* substitutional As on one Si site 4.6 Å below the Si-terminated NiSi₂(111) surface: BEEF-vdW on rescaled rev-vdW-DF2 geometries (remark: the same calculation in rev-vdW-DF2 missed its lab check on pure metals) substitution energy of As for Si (As referenced to gas-phase AsH₃ minus 3/2 H₂, Si to solid Si) 0.12 eV
* Fe(CO)₅ on clean Cu(111), coverage 1.14 per nm², intact: vdW-DF2 (remark: the same calculation in r2SCAN+rVV10 missed its lab check; at best metastable, as a reacted form is lower in r2SCAN+rVV10) binding energy to the surface (negative if bound) -0.36 eV
* gaseous W(OSi(OSiH3)3)Cl4: ωB97X-D3(BJ) net dipole moment 2.88 D
* α-quartz SiO2 (space group P3221), Al on Si's site next to C on Si's site, charge 0, C1 symmetry, local vibrational mode: the highest of 2, mainly a stretch of O-C: RPBE at r2SCAN's lattice (remark: its lab check passed, but had no case like this) ω_harm 1591 cm-1
* H_i in amorphous InGaZnO₄, charge -1, as a hydroxyl whose O is bonded to Ga at 1.89 Å, In at 2.25 Å, with the next O 1.83 Å from H: DFT-r2SCAN (remark: a learned potential made the glass; this method's wavenumbers just missed their lab check) harmonic vibrational frequency of the O-H stretch 3326 cm-1, R_O-H 0.984 angstrom, q_Bader(H) 0.61 e
* amorphous Ga-Zn oxide (Ga:Zn = 1:5), Zn atom (with a share of the trapped electrons; neighbours O at 1.94 and 2.00 Å; nearest metal Zn at 2.43 Å; 2.22 Å from the defect) at an O vacancy holding one H (charge -1; as H on metal; the missing O was bonded to 4 Zn; nearest metals Zn at 1.7 Å, Zn at 2.1 Å, Zn at 2.2 Å, Zn at 2.7 Å and Ga at 3.1 Å): DFT-r2SCAN (remark: such values missed their lab check; a learned potential made the glass; it may ionize in a larger cell; metals trap two of the electrons, and in HSE06 such forms are almost never as stable as charge +1) ⁶⁷Zn quadrupolar coupling constant C_Q 40.2 MHz, asymmetry parameter η of the electric field gradient tensor 0.33
* SiHCl₂ on Si-terminated NbSi₂(101̄2): optB88-vdW//rev-vdW-DF2 (remark: the same calculation in rev-vdW-DF2 missed its lab check) formation energy (gas-phase references: HCl, SiH₄, H₂) -2.51 eV
* an isolated pair of neutral Sn and Au atoms, lowest electronic state found, head-on collision, by centre-of-mass energy: scalar-relativistic Hartree-Fock (remark: not checked against measurements) internuclear separation at closest approach for E = 1 eV 2.124 angstrom, internuclear separation at closest approach for E = 3 eV 1.998 angstrom, internuclear separation at closest approach for E = 10 eV 1.789 angstrom, internuclear separation at closest approach for E = 30 eV 1.555 angstrom, internuclear separation at closest approach for E = 100 eV 1.280 angstrom, internuclear separation at closest approach for E = 300 eV 1.022 angstrom
* third transition state in the aqueous cleavage of the Si-N bond of Si(SiH3)(NH2)2-NHSiH3 (a cluster model of silicon-rich nitride) by HF with H3O⁺, 3 further explicit waters, etchant at 1 mol/L, its parts already together, associative path; at this point: H transfer: ωB97M-V/SMD//B3LYP-D4 Wiberg bond index of the Si–N bond to the leaving group 0.62, IAO charge on the central Si atom 1.45 e, leaving N atom charge (IAO) -1.16 e
* Si(111) with a full layer of H, one on each top Si atom, etch step (*Si)3SiH + HF(g) → (*Si)2SiHF + *SiH (HF breaking the Si-Si back bond), 1.15 nm² cell: transition-state theory on ωB97M-V//r2SCAN+rVV10 (remark: r2SCAN+rVV10 missed its lab check on barriers) log10 of the reaction rate per free site (s⁻¹) from the gas at 1 Torr and 25 °C -28.3, log10 of the reaction rate per free site (s⁻¹) from the gas at 1 Torr and 250 °C -14.8, log10 of the reaction rate per free site (s⁻¹) from the gas at 1 Torr and 600 °C -7.4
* polar Pca2₁ Hf₀.₇₅Zr₀.₂₅O₂ containing Sr on 6.25% of cation sites together with compensating O-site vacancies on 3.12% of O sites, stress-free, one quasi-random Hf23Zr7Sr2O62 cell: DFT-r2SCAN (remark: not checked against measurements) K_VRH 196 GPa, VRH shear modulus 99 GPa
* bare tungsten(110), reaction WCl5 → WCl4* + Cl* at a full inhibitor layer of (dimethylamino)trimethylsilane (bound by SiMe3(NMe2) → SiC5H14N* + ½ H2; 2.0 per nm²), less one molecule per cell,, 1.48 nm² cell, gas at 10 Pa: transition-state theory on r2SCAN+rVV10 (remark: not checked against measurements; from a constrained structure, not a true saddle; other bonds change too; the product can fall back, so it assumes a further step that takes 1 s; with estimated vibrations) log10 of the net rate per site in s⁻¹ at 250 °C, ignoring competing reactions 4.0, log10 of the net rate per site in s⁻¹ at 400 °C, ignoring competing reactions 3.6, log10 of the net rate per site in s⁻¹ at 550 °C, ignoring competing reactions 3.1
* anatase TiO2 (space group I41/amd), Al on Ti's site, charge +1, spin 1, about Cs symmetry, nucleus: O with 1 Al at 1.87 Å and 2 Ti at 1.88 to 2.04 Å, 2.65 Å from the atom with the most spin, mean of 2 alike: DD-PBE0 on HSE06 geometries (remark: a lower, rearranged state exists) isotropic ¹⁷O hyperfine constant A_iso -5.09 MHz, A_dip(¹⁷O) (A∥ = A_iso + 2A_dip) -3.89 MHz, C_Q(¹⁷O) -1.51 MHz, ∫(ρ↑ − ρ↓) dV over the atom's Voronoi cell 0.054 electrons
* amorphous oxide with a metal composition of In:Ga:Zn = 4:2:3, O atom (bonded to 2 Ga and 2 Zn; 2.70 Å from the defect) at an O vacancy (charge +2; the missing O was bonded to 1 In, 1 Ga and 2 Zn; nearest metals Zn at 2.3 Å, Zn at 2.3 Å, Ga at 2.9 Å, Ga at 3.2 Å and In at 3.7 Å): HSE06 on r2SCAN geometries (remark: such values missed their lab check; a learned potential made the glass; includes a lasting rearrangement of the glass) C_Q(¹⁷O) 4.10 MHz
* amorphous In-Ga-Zn oxide (In:Ga:Zn = 3:1:2), defect-free, quenched sample 1: HSE06 ΔSCF on r2SCAN geometries (remark: such values missed their lab check; a learned potential made the glass) change in the mean O 1s − In 3d binding energy difference relative to crystalline In₂O₃ -0.08 eV, change in the site-averaged binding-energy spacing ΔE_B(O 1s − Ga 2p) on going from crystalline β-Ga₂O₃ to the sample -0.43 eV, change in the mean O 1s − Zn 2p binding energy difference relative to crystalline ZnO -0.40 eV
* (110) surface of molybdenum with a 2×1 superstructure of oxygen in threefold hollows at half-monolayer coverage, Ga atom (in C4H10Ga; bonded to 2 C, and to 2 O of the surface) of reacted GaEt3 (split into C4H10Ga (on O) and C2H5 (on Mo)), coverage 0.89 per nm²: r2SCAN on r2SCAN+rVV10 geometries (remark: other products may be lower) Ga Bader charge (ground state) 1.41 e, Bader charge on core-ionised Ga, counting the hole's positive charge 1.68 e, Bader electron gain ΔN of the adsorbate in response to core ionization (overestimates the transferred charge) 0.48
* P63mc 4H-SiC with 2.08% B occupancy of the Si sublattice (1.0×10²¹ cm⁻³), periodic array of neutral dopants, site beside 4 C (hexagonal), at the undoped r2SCAN lattice, site symmetry 3m, no spin-orbit coupling: HSE06 on r2SCAN geometries (remark: this method missed its lab check; another form is close in energy, and other methods may prefer it) c-axis optical mass m*_opt (undoped host, rigid bands, same hole concentration) 0.959 m_0, optical mass m*_opt normal to c (undoped host, rigid bands, same hole concentration) 1.08 m_0
* polar orthorhombic (Pca21) Hf0.5Zr0.5O2 with Y on 6.25% of the cation sites and compensating vacancies on 1.56% of the O sites, (111) film at +2% biaxial strain, one quasi-random Hf15Zr15Y2O63 cell, uniform polarization reversal with oxygen crossing the cation planes, through Pbcm: r2SCAN+rVV10 (remark: this method missed its lab check; real films switch at far lower fields) ideal coercive field from the steepest point of the switching energy profile, forward 18.6 MV/cm, backward-switching intrinsic E_c, from the steepest gradient of the energy–polarization path 17.1 MV/cm
* initially clean Al(100) after adsorption of 18.9 H atoms per nm², reaction 1/2 H2(g) → H(surface), 1.27 nm² cell: rev-vdW-DF2//r2SCAN+rVV10 (remark: r2SCAN+rVV10 missed its lab check) coverage-averaged reaction energy, 0 → this coverage 0.03 eV, ΔE_r averaged over the coverage interval starting at 12.6 nm⁻² and ending at this coverage 0.06 eV
* decomposition of adsorbed CCHCHCHCCHCHC to adsorbed CHCHCHC and adsorbed CCHCHC on the Rh(111) surface: harmonic transition-state theory on rev-vdW-DF2 (remark: this method missed its lab check on barriers) log10 k_fwd (s⁻¹) at 200 °C -0.4, log10 k_fwd (s⁻¹) at 300 °C 2.1, log10 k_fwd (s⁻¹) at 400 °C 3.9, 300 °C reverse rate constant per site at unit coverages, log10(k/s⁻¹) 3.1
* bare β-Si3N4(0001), Cl atom (in Cl3Hf; bonded to Hf, and to Si of the surface; one of 3 alike) of the adsorbed product of the step HfCl4 → HfCl3* + Cl*, coverage 0.67 per nm²: r2SCAN ΔSCF on r2SCAN+rVV10 geometries (remark: not checked against measurements; the surface is metastable, as it has a lower form; the product may have lower forms) Cl 2p3/2 core-level shift with respect to Hf-bound Cl in gaseous HfCl₄ -0.13 eV, Cl 2p3/2 initial-state shift vs. Hf-bound Cl in HfCl₄(g) 1.11 eV, screening term in ΔE_B(Cl 2p3/2) relative to Hf-bound Cl in HfCl₄(g) -1.24 eV
* pair of bare Cu(111) and, as its reference, amorphous HfO₂ with 6.7 OH/nm², initial uptake of methoxo(methyl)bis(methylcyclopentadienyl)hafnium after the inhibitor butylphosphonic acid (100 Pa; a full layer wherever it stays), precursor at 10 Pa: transition-state theory on optB88-vdW//r2SCAN+rVV10 (no better than guessing on published processes) (remark: r2SCAN+rVV10 missed its lab check on sticking probabilities; first steps on ideal surfaces, not a film's selectivity; one patch of a glass that a learned potential made; the limits are for a further step that takes 1 s or no time; this approach missed its lab check on selectivity; uptake on Cu(111) is rough; uptake on HfO2 is rough) lower limit of log10 of the uptake-rate ratio Cu(111)/HfO₂ at 150 °C -36.1, lower limit of log10 of the uptake-rate ratio Cu(111)/HfO₂ at 250 °C -31.7, lower limit of log10 of the uptake-rate ratio Cu(111)/HfO₂ at 350 °C -28.6, log10(uptake rate on Cu(111) / uptake rate on HfO₂) at 150 °C, upper limit -28.6, log10(uptake rate on Cu(111) / uptake rate on HfO₂) at 250 °C, upper limit -23.1, log10(uptake rate on Cu(111) / uptake rate on HfO₂) at 350 °C, upper limit -19.3
* the gas-phase dissociative electron attachment e⁻ + AlCl3(C2H4) → AlCl3⁻ + C2H4: B2GP-PLYP-D3(BJ)//ωB97X-D3(BJ) (remark: not checked against measurements) thermochemical threshold at 0 K -0.78 eV
* interstitial C at the Σ5 (310)[001] symmetric tilt grain boundary in CsCl-type NiAl, one solute atom per 0.78 nm²: DFT-r2SCAN (remark: not checked against measurements) lowest segregation energy relative to an interstitial site in bulk NiAl (negative = favored) -2.00 eV